Simulation summary

## KV2Mo2O8(AsO4) (P-1)
hybrid DFT (HSE06) results
computed minimum direct energy gap: 2.79 eV
bandgap calculated with spin–orbit coupling (SOC): 2.79 eV

## PbO (Ibam)
G₀W₀@r2SCAN (with r2SCAN's spin-orbit coupling added) results
computed min. direct gap (G0W0, incl. SOC): 3.44 eV
computed E_g,dir − E_g (G0W0+SOC): 0.42 eV

## ScZrFeAl3 (R3m), (02-21) surface
DFT (r2SCAN) results
E_surf: 1.7 J m⁻²

## Fe2Pt3Al (P21/m), (121) surface
DFT (r2SCAN) results
electron work function: 4.8 eV

## rhombohedral SnSr₂GeTe₄ (R3̄m)
hybrid DFT (HSE06) results
computed electronic band gap: 1.7 eV

## Ge2SiO6 (C2/m)
r2SCAN+rVV10, without spin-orbit coupling, over all directions results
electron band mass: 0.36 m₀

## Ba7Cu4PdIr4O24 (Cmm2)
r2SCAN+U results
magnetization M: 0.0 Bohr magnetons per atom

## monoclinic Ga₃CuO₅ (P2₁/m)
r2SCAN+U+rVV10 results
bulk modulus K: 180 GPa

## Zn2SnGeP4 (I-4)
DFT (r2SCAN) results
mass density: 4.36 g/cm³
energy relative to competing phases: 7 meV per atom
atomisation energy per atom: 3.23 eV atom⁻¹

## trigonal Sn₆HgPbCa₂₀As₆Se₁₈ (P31m)
r2SCAN+rVV10 results
bulk modulus K: 40 GPa

## tetragonal RuCuSr₂O₆ (P4/mbm)
DFT (r2SCAN) results
E_f: -1.9 eV atom⁻¹

## Nb6AgBi (Cmcm), (010) surface
RPBE results
remark: on (010), O next to Ag, H to Ag and Nb
RPBE energy barrier for dissociative chemisorption of H₂O(g): 2.01 eV
H₂O dissociation TS energy (RPBE): 2.01 eV